Vanadium (V, which isn't a vacancy) on Ga's site in InGaZnO4 [P2/m] (Ga and Zn ordered in rows, charge 0, spin 1, about Cs symmetry, nucleus: V with 5 O at 1.89 to 2.14 Å, part of the defect and with the most spin) was studied in DD-PBE0 on HSE06 geometries (remark: not checked against measurements), where its ⁵¹V quadrupolar coupling constant equals 7.82 MHz.
Within PBEsol on HSE06 geometries, As on Si's site next to vanadium (V, which isn't a vacancy) on Si's site in 4H-SiC [P63mc] (4H polytype, charge +1, spin 1/2, on the hexagonal site of Si and the quasi-cubic site of Si, about Cs symmetry, nucleus: V with 4 C at 1.94 to 2.02 Å, part of the defect and with the most spin) (remark: not checked against measurements) is found to have a ⁵¹V quadrupolar coupling constant of 6.05 MHz.